Simulation summary

- gas-phase reaction Ir(MeCp)(chd) + NH3 → Ir(NH2)(chd) + MeCpH, chd: 1,3-cyclohexadiene: ωB97M(2)//PBE0-D3(BJ) (remark: not checked against measurements; the saddle lies below the separated products; the barrier from the reactants' complex may be much higher) enthalpy of activation at 298 K (one step, relative to separated reactants) 173.4 kJ/mol
- gas-phase reaction Ti(NEt2)(OMe)3 → Ti(NHEt)(OMe)3 + C2H4: ωB97M(2)//PBE0-D3(BJ) (remark: not checked against measurements) ΔH‡_298K for a single step 277.0 kJ/mol
- the gas-phase oxidative addition Ir(CH2CHCH2)(CO)2 + NH3 → IrH(CH2CHCH2)(NH2)(CO)2: PBE0-D3(BJ)//ωB97X-D3(BJ) (remark: the same calculation in ωB97M-V missed its lab check on activation energies) activation enthalpy at 298 K relative to the separated reactants on the singlet surface 133.1 kJ/mol
- the gas-phase reaction ZrCp2Cl2 + H2O → ZrCpCl2(OH) + CpH: PBE0-D3(BJ) (remark: not checked against measurements; the barrier from the reactants' complex may be much higher) enthalpy of activation at 298 K (one step, relative to separated reactants) 85.1 kJ/mol, ΔS^‡ of the elementary step at 298 K and 1 bar, vs. separated reactants -144 J/(mol K)
- the gas-phase reaction Ir(Me-amd)(chd) + NH3 → Ir(NH2)(chd) + HMe-amd, Me-amd: N,N'-dimethylacetamidinato, chd: 1,3-cyclohexadiene: ωB97M-V//PBE0-D3(BJ) (remark: not checked against measurements; the saddle lies below the separated products; the reactants first form a complex; the barrier from the reactants' complex may be much higher) enthalpy of activation at 298 K (one step, relative to separated reactants) -9.6 kJ/mol, GTS − ΣG(separated reactants) at 298 K and 1 bar, one step 42 kJ/mol, GTS − ΣG(separated reactants) at 500 K and 1 bar, one step 76 kJ/mol, GTS − ΣG(separated reactants) at 700 K and 1 bar, one step 108 kJ/mol
- the gas-phase reaction InH2(NMe2) → InH + HNMe2: ωB97M-V//PBE0-D3(BJ) (remark: not checked against measurements) ΔH‡_298K for a single step 208.3 kJ/mol, Gibbs free energy of activation at 298 K and 1 bar (one step) 205 kJ/mol, Gibbs free energy of activation at 500 K and 1 bar (one step) 203 kJ/mol, Gibbs free energy of activation at 700 K and 1 bar (one step) 202 kJ/mol
- gas-phase reaction Zr(NMe2)4 + H2S → Zr(NMe2)3(SH) + HNMe2: ωB97M-V//PBE0-D3(BJ) (remark: not checked against measurements; the reactants first form a complex; the barrier from the reactants' complex may be much higher) enthalpy of activation at 298 K (one step, relative to separated reactants) -2.0 kJ/mol, GTS − ΣG(separated reactants) at 298 K and 1 bar, one step 45 kJ/mol, GTS − ΣG(separated reactants) at 500 K and 1 bar, one step 77 kJ/mol, GTS − ΣG(separated reactants) at 700 K and 1 bar, one step 108 kJ/mol
- the gas-phase reaction Al(CH3)ClI → AlI + CH3Cl: CCSD(T)//PBE0-D3(BJ) (remark: the same calculation in ωB97M-V missed its lab check on main-group barriers) activation enthalpy ΔH‡ at 298 K, one step 427.0 kJ/mol